Simulation summary

## KLiNb2O6 (R32), at 3 GPa
HSE06@PBE results
theoretical band gap: 3.87 eV

## NiAl$_{2}$ (C2/m, #12), ε$_{biax}$ = -0.75% in the (001) plane
DFT (PBEsol) results
density of states within about 0.2 eV of the Fermi level: 0.336 states/eV per atom
energy relative to the unstrained cell: 1.103 meV/atom
mean in-plane stress, positive in tension: -1.748 GPa

## AlN (P6$_{3}$/mmc, #194)
MACE-MPA-0 (machine-learned potential) results
formation energy: -1.19 eV per atom
experiment: AlN (P63mc): formation enthalpy = -1.66 eV/atom (298 K)

## Ti$_{4}$MoN$_{3}$ (P6$_{3}$/mmc, #194)
GFN1-xTB (tight binding) results
remark: without LO-TO splitting
highest zone-center phonon frequency: 432 cm⁻¹

## CoAgCu (P3m1, #156), applied [11-20]–[0001] shear of +3%
AM05 results
net magnetic moment: 0.00 μB per atom

## SbAl$_{3}$P$_{3}$As (Pmm2, #25)
MACE-MPA-0 (machine-learned potential) results
volume: 23.1 Å³ per atom

## Zn$_{6}$SeTe$_{5}$ (P3m1, #156), +2% uniaxial deformation along [1-100]
DFT (PBEsol) results
hole mass (harmonic mean over directions): 0.214 m_e
energy relative to the unstrained cell: 2.113 meV/atom
uniaxial stress, positive in tension: 1.321 GPa

## Co3Ni2Si10 (C2/m)
DFT (PBEsol) results
bulk modulus: 187 GPa